First-principles data

Task: estimate the PBEsol result for MoW2C2Si (Amm2, no. 38).
Answer: heat of formation -0.08 eV atom⁻¹

Q: What does r2SCAN give for Sc2TiGa (P4/mmm)?
A: The calculated band-gap energy is 0.00 eV.